HSE06 hybrid DFT run on BaLaNS (Pca21) finished: density = 4.743 g/cm³, mean distance to the nearest neighbour = 2.594 Å, lattice constant a = 6.632 Å, lattice constant b = 10.73 Å, lattice constant c = 6.345 Å, mean distance from the S site to its 4 nearest neighbours = 3.124 Å